Crystal & Space group & Functional & ΔH$_f$ [eV atom⁻¹] & expt. \\
\hline
WO3 & P212121 & r2SCAN+U & -2.17 & WO3 (distorted ReO3 type): formation enthalpy = -200 kcal/mol (298 K) \\
Li$_5$Zr$_6$PtCu$_{24}$ & P$\bar{4}$m2, No. 115 & DFT (PBEsol) & -0.16 & - \\
Sc$_2$GeO$_5$ & P$\bar{1}$, No. 2 & r2SCAN meta-GGA & -3.10 & - \\
G-La$_2$Si$_2$O$_7$ & P2$_1$/c, No. 14 & r2SCAN meta-GGA & -3.48 & - \\